Computed values

At the DFT-r2SCAN level, Y2GaP [Cmcm, orthorhombic] shows a Drude plasma energy of 2.9 eV, an rms Fermi velocity of 0.43 ×10⁶ m/s, a D(EF) including both spins of 0.43 per eV per atom, a λ of 0.28, an electron-phonon coupling parameter for transport of 0.31 and a phonon energy at 50% of the integrated transport EPC strength λtr of 17 meV.
According to DFT-r2SCAN, Y4PtGa12 [Im-3m, cubic] has a Drude plasma energy of 3.6 eV, an rms Fermi velocity of 0.64 ×10⁶ m/s, a D(EF) including both spins of 0.22 per eV per atom, a λ of 0.34, an electron-phonon coupling parameter for transport of 0.34 and a phonon energy at 50% of the integrated transport EPC strength λtr of 15 meV.
At the DFT-r2SCAN level, Y2AlSi2 [Immm] shows a Drude plasma energy of 4.0 eV, an rms Fermi velocity of 0.51 ×10⁶ m/s, a D(EF) including both spins of 0.48 per eV per atom, a λ of 0.39, an electron-phonon coupling parameter for transport of 0.39 and a phonon energy at 50% of the integrated transport EPC strength λtr of 23 meV.
At the PBEsol + spin-orbit coupling level, Ta8W [I4/mmm, tetragonal] shows a Drude plasma energy of 7.0 eV, an rms Fermi velocity of 0.54 ×10⁶ m/s, a D(EF) including both spins of 1.10 per eV per atom, a λ of 0.72, an electron-phonon coupling parameter for transport of 0.66 and a phonon energy at 50% of the integrated transport EPC strength λtr of 14 meV.